Simulation summary

DFT (r2SCAN) gives an O atom (bonded to 2 Ga and 1 Zn; 3.04 Å from the defect) at interstitial H (charge +1; as a hydroxyl; nearest metals Ga at 2.3 Å, Ga at 2.4 Å, In at 2.6 Å, Ga at 3.0 Å and Ga at 3.0 Å) in amorphous phase of InGaZnO4 (3 K/ps quench) (remark: not checked against measurements; a learned potential made the glass; without the cell's charged background, about 0.2 eV higher per unit of positive charge; with the core hole its sign may differ) an initial-state contribution to the O 1s binding energy shift from the average over O atoms in the defect-free film of 0.35 eV and an O 1s BE shift (initial state only, same atom, defective minus pristine) of 0.18 eV.